DFT results

Within ωB97X-D3(BJ), the transition state of the gas-phase ligand exchange Cu(dmap)2 + AlH(CH3)2 → CuH(dmap) + Al(dmap)(CH3)2 (doublet path, step 2 of 2; dmap: 1-dimethylamino-2-propoxide) is found to have a Cu–O distance (bond broken in the reaction) of 2.08 Å, a MBO(Cu–O) for the bond broken during the reaction of 0.29, an Al–H distance (bond broken in the reaction) of 2.89 Å, a MBO(Al–H) for the bond broken during the reaction of 0.00, a Cu-H bond distance (bond that forms during the reaction) of 1.55 Å and a MBO of the Cu–H bond that forms in the reaction of 0.89.
the gas-phase protolysis Cu(acac)2 + H2O2 → Cu(acac)(OOH) + Hacac (Hacac: acetylacetone (enol), acac: acetylacetonate) was studied in ωB97X-D3(BJ), where its d(Cu-O) for the reacting bond of reactant 1 equals 1.92 Å, its Cu–O Mayer bond order in the first reactant (reacting bond) equals 1.16, its Hirshfeld partial charge on the Cu atom of the first reactant equals 0.65 e, its H–O interatomic distance for the bond undergoing reaction in the second reactant equals 0.97 Å and its Mayer bond order of the reacting H-O bond in the second reactant equals 0.98.
Within ωB97X-D3(BJ), the gas-phase protolysis Cu(dmap)2 + N2H4 → Cu(NH2NH)(dmap) + Hdmap (Hdmap: 1-dimethylamino-2-propanol, dmap: 1-dimethylamino-2-propoxide) is found to have a d(Cu-O) for the reacting bond of reactant 1 of 1.88 Å, a Cu–O Mayer bond order in the first reactant (reacting bond) of 1.17, a Hirshfeld partial charge on the Cu atom of the first reactant of 0.57 e, a H–N interatomic distance for the bond undergoing reaction in the second reactant of 1.02 Å and a Mayer bond order of the reacting H-N bond in the second reactant of 0.99.
the reactant complex of the gas-phase ligand exchange Cu(dmap)2 + Al(CH3)2Cl → Cu(dmap)Cl + Al(dmap)(CH3)2 (doublet; dmap: 1-dimethylamino-2-propoxide) was studied in ωB97X-D3(BJ), where its Cu–O distance (bond broken in the reaction) equals 2.01 Å, its MBO(Cu–O) for the bond broken during the reaction equals 0.85, its Al–Cl distance (bond broken in the reaction) equals 2.23 Å, its MBO(Al–Cl) for the bond broken during the reaction equals 0.78, its Cu-Cl bond distance (bond that forms during the reaction) equals 2.65 Å and its MBO of the Cu–Cl bond that forms in the reaction equals 0.28.